Computed values

## 4H-silicon carbide, P dopant on a C site next to a Mg dopant on a Si site (PC–MgSi), 4H polytype, charge +2, spin 3/2, on the quasi-cubic site of C and the quasi-cubic site of Si, about C3v symmetry, nucleus: Si with 4 C at 1.85 to 1.93 Å, 1.89 Å from the atom with the most spin, mean of 3 alike
PBEsol on HSE06 geometries results
Voronoi spin population of the atom: 0.017 electrons

## silicon, Be in an interstitial position (Be(i)), charge +1, spin 1/2, about D3d symmetry, nucleus: Si with 4 Si at 2.35 to 2.37 Å, 4.47 Å from the atom with the most spin, mean of 6 alike
DD-PBE0 on HSE06 geometries results
Voronoi spin population of the atom: 0.006 electrons

## m-hafnia, H in an interstitial position next to a Ba dopant on a Hf site (H(i)–Ba(Hf)), charge 0, spin 1/2, about C1 symmetry, nucleus: Hf with 8 O at 2.04 to 2.88 Å, 2.15 Å from the atom with the most spin
DD-PBE0 on HSE06 geometries results
remark: this charge is never the stable one
Voronoi spin population of the atom: -0.007 electrons

## bixbyite indium(III) oxide [Ia-3], native O interstitial next to a Sn dopant on an In site (O(i)–Sn(In)), charge 0, spin 1/2, on the In site with 6 O at a mean 2.19 Å, about C1 symmetry, nucleus: Sn with 7 O at 2.04 to 2.22 Å, part of the defect, 2.04 Å from the atom with the most spin
r²SCAN on HSE06 geometries results
remark: this charge is never the stable one
Voronoi spin population of the atom: -0.008 electrons

## gallium nitride, Sc dopant on a Ga site next to a Li dopant on a Ga site (ScGa–LiGa), charge -1, spin 1/2, about C1 symmetry, nucleus: Sc with 4 N at 1.99 to 2.11 Å, part of the defect, 4.65 Å from the atom with the most spin
PBEsol on HSE06 geometries results
Voronoi spin population of the atom: 0.006 electrons

## gallium phosphide, P-on-Ga antisite defect (PGa), charge -1, spin 1/2, about C3v symmetry, nucleus: Ga with 4 P at 2.36 Å, 7.77 Å from the atom with the most spin, mean of 6 alike
HSE06 hybrid DFT results
Voronoi spin population of the atom: 0.006 electrons
local s-channel spin population (PAW-sphere projection): 0.003 electrons
integrated p spin density inside the atomic PAW sphere: 0.002 electrons

## zinc-blende SiGe [F-43m], Re on Si's site, an ordered alloy, charge +1, spin 1, about Td symmetry, nucleus: Si with 4 Ge at 2.40 to 2.41 Å, 3.96 Å from the atom with the most spin, mean of 12 alike
r²SCAN on HSE06 geometries results
Voronoi spin population of the atom: 0.024 electrons

## gallium arsenide, Ti dopant on a Ga site (TiGa), charge -1, spin 1, about Td symmetry, nucleus: Ga with 4 As at 2.42 to 2.47 Å, 4.03 Å from the atom with the most spin, mean of 12 alike
HSE06 hybrid DFT results
Voronoi spin population of the atom: 0.011 electrons
local s-channel spin population (PAW-sphere projection): 0.006 electrons
integrated p spin density inside the atomic PAW sphere: 0.005 electrons

## germanium, H in an interstitial position next to a substitutional Si impurity (H(i)–Si(Ge)), at the measured lattice, charge 0, spin 1/2, about C3v symmetry, nucleus: Si with 1 H at 1.59 Å and 3 Ge at 2.37 to 2.38 Å, part of the defect, 3.32 Å from the atom with the most spin
HSE06 hybrid DFT results
remark: this charge is never the stable one; probably depends on the cell's size
Voronoi spin population of the atom: 0.164 electrons
local s-channel spin population (PAW-sphere projection): 0.018 electrons
integrated p spin density inside the atomic PAW sphere: 0.079 electrons
d-projected spin magnetization within the atom's PAW sphere: -0.001 electrons

## HZO [Pc], Si dopant on a Hf site next to a C dopant on an O site (SiHf–CO), polar orthorhombic phase, Hf and Zr in alternate (001) planes, charge +1, spin 1/2, on the O site with 2 Hf and 1 Zr at a mean 2.11 Å, about C1 symmetry, nucleus: Zr with 7 O at 2.02 to 2.87 Å and 1 C at 2.45 Å, 2.45 Å from the atom with the most spin
HSE06 hybrid DFT results
Voronoi spin population of the atom: -0.010 electrons
local s-channel spin population (PAW-sphere projection): -0.003 electrons
integrated p spin density inside the atomic PAW sphere: -0.001 electrons
d-projected spin magnetization within the atom's PAW sphere: -0.007 electrons

## hexagonal lanthana, H in an interstitial position next to a Hf dopant on a La site (H(i)–Hf(La)), charge -1, spin 1/2, about Cs symmetry, nucleus: La with 7 O at 2.33 to 2.76 Å, 4.07 Å from the atom with the most spin, mean of 2 alike
DD-PBE0 on HSE06 geometries results
remark: a lower, rearranged state exists; the cell is far too small for this state
Voronoi spin population of the atom: 0.004 electrons

## β-Ga2O3 [C2/m], Fe on Ga's site, charge -1, spin 2, on the Ga site with 6 O at a mean 2.00 Å, about Cs symmetry, nucleus: O with 3 Ga at 1.84 to 2.04 Å and 1 Fe at 2.10 Å, 2.1 Å from the atom with the most spin, mean of 3 alike
r²SCAN on HSE06 geometries results
Voronoi spin population of the atom: 0.044 electrons